Simulation summary

orthorhombic Zn₂Cd₃TeSe₄ in Imm2, #44 (ion: Ag, by: interstitial, directions: 1) was studied in a learned potential (on structures that it relaxed and DFT didn't), where its MLIP migration barrier of interstitial Ag along the lowest-energy path equals 0.27 eV.